Formula & Symmetry & Functional & Formation energy [eV/atom] \\
\hline
URb3Sb3Se8 & R-3m & r2SCAN+rVV10 & -0.93 \\